Computed values

## Bi6 O12 Ta1 (space group R-3, #148), neutral point defect He_i, 38-atom cell
r2SCAN+SOC results
remark: doubtful: the cells may differ in a second way, such as a distortion that only some of them made, so their differences needn't come from the stated change
DOS within ~0.4 eV of E_F: 0.025 states/eV per atom

## Bi1 Ca1 Na3 Sb2 Sr2 (space group Amm2, #38), (010) surface plane, 20.9 Å film
r²SCAN results
remark: doubtful: it includes the strain energy of another functional's geometry
γ_surf: 0.68 J/m2

## SrCu3Si2 (space group P63/mmc), As substituting for Si, 1 in 12
HSE results
DOS within ~0.4 eV of E_F: 0.327 states/eV per atom

## GaP (space group R-3m), (0001) surface, 19.1 Å film
GGA-PBEsol results
work function Φ: 4.63 eV
lab value: GaP (F-43m): work function = 4.7 eV

## Ag16 Ca6 N1 (space group Im-3m, #229), neutral point defect V_Ca, 46-atom cell, from the pure elements
r²SCAN results
E_f: 2.01 eV

## Fe1 Pd2 Se2 (space group Ibam, #72)
HSE results
remark: doubtful: it includes the strain energy of another functional's geometry
E_form: -0.24 eV per atom

## La5 Nb2 O12 (space group C2/m, #12)
r²SCAN results
mean bond length at the Nb site for 6-fold coordination: 2.038 angstrom

## Ba1 Fe1 H8 Mg2 (space group P-3m1, #164), (10-10) surface plane, 3.9 Å film
GGA-PBEsol results
calculated direct band gap: 1.519 eV

## niobium gallium carbide MAX phase (space group P63/mmc, #194)
r²SCAN results
V/N: 14.4 Å^3/atom

## Rh1 Sn1 Sr1 (space group P4/nmm, #129)
GGA-PBEsol results
DOS within ~0.2 eV of E_F: 0.717 states/eV per atom
Hill-averaged shear modulus G_H: 28.47 GPa
Hill-averaged Young's modulus: 72.33 GPa
elastic constant C11: 100.6 GPa
elastic constant C12: 37.80 GPa
elastic constant C13: 34.58 GPa

## Bi2 Rh2 Sr1 (space group P21/m, #11), (010) surface plane, 7.1 Å film
r²SCAN results
mean distance to the closest neighbouring atom: 2.769 angstrom
film thickness t from the outermost nuclear positions: 5.269 angstrom
minimum nearest-neighbour distance: 2.563 angstrom

## C2 Mg1 Zr3 (space group P63/mmc, #194)
HSEsol results
DOS within ~0.4 eV of E_F: 0.411 states/eV per atom

## Ir2 Sn1 U2 (space group P4/mbm, #127), point defect In_Sn, 25% In
DFT-LDA results
DOS within ~0.4 eV of E_F: 2.276 states/eV per atom
electron spin polarization in an energy window around E_F: 35.52 %
maximum local spin moment: 0.724 μ_B

## Ir1 Ru1 Sc1 Ta1 (space group F-43m, #216), point defect Hf_Ta, 1 in 8
HSE results
energy of substitution: -1.36 eV

## Nb10AgAu (space group C2/m)
PET-MAD-S 1.6 (machine-learned potential) results
E_form: 0.04 eV per atom

## Ag2 In4 La1 Pd1 (space group R-3m, #166)
r²SCAN results
V/N: 22.5 Å^3/atom

## Au2 Ca1 Mg4 (space group P42/mnm, #136), neutral point defect Mg_Au, 28-atom cell
revTPSS results
DOS within ~0.4 eV of E_F: 0.424 states/eV per atom

## B1 Rh6 Sc2 (space group Fm-3m, #225), neutral point defect Rh_Sc, 36-atom cell
HSE results
DOS within ~0.4 eV of E_F: 0.597 states/eV per atom

## Ga2 S1 Te2 (space group Imm2, #44), neutral point defect S_i, 35-atom cell
WC results
calculated widest band gap in the vicinity of the Fermi level: 1.102 eV
calculated energy gap between occupied and unoccupied states: 1.102 eV

## Mo2 Se8 Ta1 Ti1 (space group Pmm2, #25)
r²SCAN results
DOS within ~0.4 eV of E_F: 0.541 states/eV per atom

## V3WRu2 (space group Cmmm), (010) surface, 19.1 Å film
r²SCAN results
mean distance to the closest neighbouring atom: 2.560 angstrom
film thickness t from the outermost nuclear positions: 17.04 angstrom
minimum nearest-neighbour distance: 2.416 angstrom

## Ge3 Nb1 Ti4 (space group I4/mcm, #140), (100) surface plane, 10.0 Å film
r²SCAN results
calculated E_g: 0.00 eV

## Al1 Fe2 (space group P-3m1, #164), (0001) surface plane, 7.6 Å film
r²SCAN results
work function Φ: 3.93 eV

## tin telluride (space group P63/mmc, #194)
MACE-MPA-0 (machine-learned potential) results
E_form: -0.28 eV per atom
lab value: SnTe (Fm-3m): formation enthalpy = -14.5 kcal/mol (298 K)

## Nb1 Sn1 Zr1 (space group I4/mmm, #139)
rMS-RPBEl results
calculated E_g: 0.00 eV

## A15 Ta3Sn, point defect Mg_Ta, 1 in 24
SCAN+rVV10 results
DOS within ~0.4 eV of E_F: 0.807 states/eV per atom

## Pd3 Rh1 (space group I4/mmm, #139)
HSE results
DOS within ~0.2 eV of E_F: 0.530 states/eV per atom
electron spin polarization in an energy window around E_F: -70.44 %
maximum local spin moment: 1.552 μ_B

## C1 Hf2 N1 Zr2 (space group Cmmm, #65)
HSE results
DOS within ~0.4 eV of E_F: 0.379 states/eV per atom

## Ti1 Zn5 Zr4 (space group P4/mmm, #123), (110) surface plane, 4.6 Å film
r²SCAN results
γ_surf: 1.87 J/m2

## Ge2 Pd1 Zr2 (space group P4/mbm, #127), (100) surface plane, 9.9 Å film
SevenNet-l3i5 (machine-learned potential) results
γ_surf: 1.50 J/m2

## Co2ZnAl3 (space group P4/mmm)
GGA-PBEsol results
elastic constant C13: 121.6 GPa
elastic constant C33: 134.5 GPa
elastic constant C44: 89.05 GPa
maximum local spin moment: 0.288 μ_B
Poisson's ratio from the Hill-averaged bulk and shear moduli: 0.323
polycrystalline longitudinal elastic wave velocity v_l: 5.916 km s⁻¹

## LiN3 (space group R-3m), (11-20) surface, 8.1 Å film
MACE-MPA-0 (machine-learned potential) results
γ_surf: 0.29 J/m2